Crystal  Case  Theory  Remark  Apparent activation barrier, referenced to the gas-phase reactant [eV]
reaction MoCp(CO)2(NO)* → Mo(CO)2(NO)* + (Cp)* on Mo(110) precovered with 11.4 O per nm²  1.75 nm² cell  RPBE//rev-vdW-DF2  the layer has a lower arrangement that the search missed; the layer rearranges into a higher form than its reference, and a lower one may exist  3.42